When cleavage along the (100) plane of CoSi (space group P213) (B20 structure type) is calculated with r²SCAN (remark: this method missed its lab check; r2SCAN probably overstates the clean faces' magnetism; leaves out plastic flow and lattice trapping), the Griffith K_Ic for the least tough crack-front direction is 1.21 MPa m^0.5 and the Griffith K_Ic for the toughest crack-front direction is 1.22 MPa m^0.5.